r2SCAN ΔSCF on r2SCAN+rVV10 geometries gives a surface Ti atom (bonded to 5 O, and to F of the adsorbate; 2.2 Å below the adsorbate-free surface's top heavy atom) beside reacted F2 (split into 2 × F (on Ti)) on chlorinated rutile TiO2(110), with 2.6 terminal Cl and 2.6 bridging Cl per nm² (at a coverage of 0.87/nm²) (remark: its lab check passed, but had no case like this; its calibration, in a metal, may not carry over; other products may be lower; less sure, as electrons probably drifted into a level that the hole pulls down; less sure for a transition metal in a compound) an E_B(Ti 2p3/2) (adsorbate-free surface E_vac = 0, calibrated to one experimental line) of 464.79 eV.